Compound & Space group & Case & Functional & d$_{NN}$(Li), bulk, q = +1 [Å] & net charge on the lithium atom from Löwdin population analysis, for the bulk defect with total charge +1 [e] \\
\hline
Ge & Fd-3m & interstitial Li at the 90° Shockley partial, Burgers vector 1/6⟨112⟩, line along ⟨110⟩, glide plane (111), core structure: glide set, with the double-period reconstruction, one defect per 16.1 Å of line & r2SCAN & 2.54 & 0.75 \\